Computed values

formula & symmetry & theory & result \\
\hline
Be2SnGeP4 & I-4 & r2SCAN & V/N 19 Å³/atom \\
LaAsSe3 & No. 33 & r2SCAN & formation enthalpy -1.2 eV atom⁻¹ \\